## H-terminated Si(100)-(2×1) (one H per dimer atom), O atom (in C11H21O2; bonded to C, and to Si of the surface; accepting an H bond from O) of reacted 2,2,6,6-tetramethyl-3,5-heptanedione (enol) (turned into C11H21O2 (with H from the slab, on Si)), θ = 0.42 nm⁻²
PBEsol ΔSCF on r2SCAN+rVV10 geometries results
remark: its lab check passed, but had no case like this; other products may be lower
core-level O 1s binding energy (from the vacuum level of the adsorbate-free surface, calibrated to one measured line): 536.44 eV

## SiH2OC(CH3)(CHC(CH3)(O)) on the Si-terminated IrSi(011) surface (b < a < c)
optB88-vdW//rev-vdW-DF2 results
remark: the same calculation in rev-vdW-DF2 missed its lab check; some starts fell apart, so it may be short-lived
formation energy (against CH4(g), H2O(g), SiH4(g) and H2(g)): 1.54 eV

## gas-phase reaction RuF6 → RuF5 + F
a collision-limit estimate on CCSD(T)//PBE0-D3(BJ) results
remark: not checked against measurements
log10 of an upper bound on the high-pressure rate constant in s⁻¹ (200 °C): 0.7
log10 of an upper bound on the high-pressure rate constant in s⁻¹ (300 °C): 3.6
log10 of an upper bound on the high-pressure rate constant in s⁻¹ (400 °C): 5.7

## amorphous 3:2:1 indium-gallium-zinc oxide, Zn atom (bonded to 4 O at 1.94 to 2.13 Å), undefected host, quenched structure no. 1
r2SCAN with semicore states results
remark: such values missed their lab check; a learned potential made the glass
quadrupole coupling C_Q of ⁶⁷Zn: 27.9 MHz

## Σ5 (210)[001] symmetric tilt grain boundary in fcc Cu, cutoff 520 eV, 30-site bicrystal, shortest transverse dimension 3.6 Å, GBs spaced 12 Å, strained in tension along the normal at 0 K with transverse lattice vectors frozen
r²SCAN results
mean lateral stress (at the highest normal stress, tension positive): 13.4 GPa
shear stress on the boundary plane (at the highest normal stress): 0.0 GPa

## hydroxylated α-cristobalite SiO2(101) (single silanols, 4.9 OH/nm²), Hf atom (in C9H23HfN2O; bonded to O and 2 N, and to 2 O of the surface) of the adsorbed product of the step O-Hf(NEtMe)3* + iPrOH → O-Hf(NEtMe)2(OiPr)* + HNEtMe (earlier: Hf(NEtMe)4 binds at O-H and loses NEtMe as HNEtMe), θ = 0.61 nm⁻²
r2SCAN ΔSCF on r2SCAN+rVV10 geometries results
remark: not checked against measurements; the product may have lower forms; less sure for a transition metal in a compound
core-level Hf 4f7/2 binding-energy shift (relative to Hf bonded to 4 N in gaseous Hf(NEtMe)4): 0.97 eV
initial-state part of the Hf 4f7/2 shift (relative to Hf bonded to 4 N in gaseous Hf(NEtMe)4): 1.27 eV
final-state (screening) part of the Hf 4f7/2 shift (relative to Hf bonded to 4 N in gaseous Hf(NEtMe)4): -0.30 eV

## 4H-CSi, substitutional Cl on the C site (Cl_C), 4H polytype, charge -1, on the C site with 4 Si at 1.88 to 1.90 Å, atom: C with 4 Si at 1.86 to 1.89 Å, 5.4 Å from the defect
r2SCAN ΔSCF results
remark: such values missed their lab check
core-level C 1s binding-energy shift (relative to the same site in the perfect crystal): -0.48 eV
core-level C 1s binding-energy shift (relative to the mean over C's sites in the perfect crystal): -0.50 eV
initial-state part of the C 1s shift (relative to the same site in the perfect crystal): -0.42 eV
final-state (screening) part of the C 1s shift (relative to the same site in the perfect crystal): -0.06 eV

## F transfer from Al(CH3CH(CH2)CH3)3F* to the Al/Rh-terminated RhAl(110) surface to give Al(CH3CH(CH2)CH3)3* and F*
r2SCAN+rVV10//rev-vdW-DF2 results
remark: the same calculation in rev-vdW-DF2 missed its lab check
activation barrier from the adsorbed reactant: 1.16 eV

## hydroxylated α-Al2O3(0001) (15.3 bridging OH/nm²), gain peak (mostly the O-H stretch of hydrogen-bonded OH bonded to two Al) in the infrared difference spectrum (after less before, reacting groups only, field normal to the surface, 20 cm-1 line width) of the step O-H* + SiMe2(NMe2)2 → O-SiMe2(NMe2)* + HNMe2, 1.4 nm² supercell
r2SCAN+rVV10 results
remark: such values missed their lab check in r2SCAN+rVV10; the product may have lower forms
harmonic wavenumber: 3152 cm-1

## RuO(C6H6)* → RuO* + C6H6* on Ru(10-11)
RPBE//rev-vdW-DF2 results
remark: close to its periodic image, so may depend on the cell's size
activation barrier from the adsorbed reactant: 0.35 eV

## ScF3(100) at its fivefold site, ligand transfer F* + AlCl(CH3)2 → CH3* + AlFCl(CH3), which hands CH3 to a top Sc atom (originally bonded to 5 F), surface unit cell of 1.62 nm²
HSE06-D3(BJ)//r2SCAN+rVV10 results
remark: not checked against measurements
adsorption energy before reaction (negative if bound): -2.24 eV
reaction energy (from the separated reactants to the adsorbed products, before desorption): -1.62 eV
reaction energy (from the separated reactants to the separated products, in the surface's lowest form found): 1.05 eV

## nitrogen incorporated in place of oxygen in an amorphous oxide of In, Ga and Zn in the atomic ratio 3:1:2, per-site values, averaged
HISS results
remark: a learned potential made the glass; not checked against measurements, and a related check on crystals missed; a single hole may be bound too weakly
transition level below conduction band (+1/0): 1.03 eV
transition level below conduction band (0/-1): 0.87 eV
transition level above valence band (+1/0): 2.04 eV
transition level above valence band (0/-1): 2.21 eV

## a-In-Ga-O (cation ratio In:Ga = 1:1), Ga atom (bonded to 5 O; 3.43 Å from the defect) at interstitial H (charge -1; as H on metal; nearest metals In at 1.9 Å, In at 2.0 Å, Ga at 2.6 Å, In at 2.9 Å and Ga at 3.4 Å)
LAK on r2SCAN geometries results
remark: such values missed their lab check; a learned potential made the glass; usually not the lowest form at this charge; includes a lasting rearrangement of the glass
quadrupole coupling C_Q of ⁷¹Ga: -18.2 MHz

## amorphous HfO2 capacitor with TiN(001) electrodes, Ti atom (bonded to 5 N at 2.07 to 2.16 Å and 1 O at 2.11 Å; in the electrode's outer plane) in a stack
LAK ΔSCF on r2SCAN geometries results
remark: atoms' shifts narrowly missed their lab check; one small model of the interface; the stack has a lower, rebuilt form
core-level Ti 2p3/2 binding energy (from the Fermi level, calibrated to one measured line): 455.38 eV
core-level Ti 2p binding-energy shift (relative to the mean line inside the electrode): 0.33 eV

## CoCl2 bulk phase (R-3m), etch reaction CoCl2(s) + Hacac(g) → CoCl(acac)(g) + HCl(g)
ωB97M-V//r2SCAN+rVV10 results
remark: only r2SCAN+rVV10 has a lab check's verdict
overall reaction energy per atom removed: 2.03 eV

## SiH2Cl2 on clean anatase TiO2(101), coverage 0.86 × 10¹⁴ cm⁻², molecular state
r2SCAN+rVV10 results
remark: at best metastable, as a reacted form is lower in r2SCAN+rVV10
shortest bond from adsorbate Cl to surface Ti: 2.95 Å
largest change in Si-Cl bond length on adsorption: 0.022 Å
largest change in Si-H bond length on adsorption: -0.008 Å